formula, system, method, remark, result
germanium(100)/silver chloride (100) stack, -, r²SCAN+rVV10, -, work of separation 1.23 J/m²; shortest distance across 2.54 Å; interface dipole -0.69 eV
Ta₃Ir gate electrode on zirconia, -, r2SCAN, a learned potential made the glass, work function of the parted electrode 4.146 eV; unrelaxed work of separation 3.855 J/m²
"pentaniobium trisilicide/silicon(100) contact, with segregated Sc", -, r²SCAN with HSE06 band edges, this method failed its lab check, electron barrier 0.31 eV; hole barrier 0.81 eV
Pa-3 PdAs2(100) on P4mm BaTiO3(210), -, r²SCAN+rVV10, this method failed a lab check: work of separation, work of separation 1.00 J/m²
C49-TiSi₂(010)/Si(001) interface with Sn substituted for Si, 0.84×10¹⁴ per cm², r2SCAN, an idealized interface; this method failed its lab check, shift of the electron barrier (doped less clean) 0.04 eV
zirconium monohydride/α-Ga₂O₃(0001) contact, -, r²SCAN with HSE06 band edges, this method failed its lab check, electron barrier 0.10 eV; hole barrier 4.52 eV
TaRh₃/6H-SiC(0001̄) contact, -, r2SCAN, -, interface energy 0.88 J/m²
AgScSe₂(101̄0)/cubic carbon(111) stack, -, r²SCAN+rVV10, -, shortest distance across 1.97 Å
tantalum diboride (101̄1)/tantalum diarsenide (101̄) stack, -, r²SCAN+rVV10, -, work of separation 1.38 J/m²; shortest distance across 2.07 Å; contact potential -0.57 eV
cubic lanthanum oxide (110) on a scandium nitride (100) substrate, -, r²SCAN+rVV10 with HSE06 band edges, -, valence offset (film less substrate) -2.37 eV; conduction offset (film less substrate) 1.62 eV
interfacial Tl_Ge or Tl_Si defect in the Si₀.₅Ge₀.₅/Si(001) heterostructure, 1.69×10¹⁴ per cm², r2SCAN, the alloy is an ordered stand-in, "energy relative to the main interface site (in place of Si, in the interior of Si) 0.24 eV; energy relative to the main interface site (in place of Si, in the sixth atomic layer of Si) 0.24 eV; energy relative to the main interface site (in place of Si, in the third atomic layer of Si) 0.18 eV; energy relative to the main interface site (in place of Si, in the first atomic layer of Si) 0.11 eV; energy relative to the main interface site (in place of Si, in the first atomic layer of Si0.5Ge0.5) 0.10 eV; energy relative to the main interface site (in place of Ge, in the second atomic layer of Si0.5Ge0.5) 0.06 eV"
titanium diselenide (0001)/trigonal lanthanum oxide (0001) stack, -, r²SCAN+rVV10 with HSE06 band edges, this method failed a lab check: a barrier's change between two metals on one substrate, electron barrier 4.05 eV; hole barrier 1.22 eV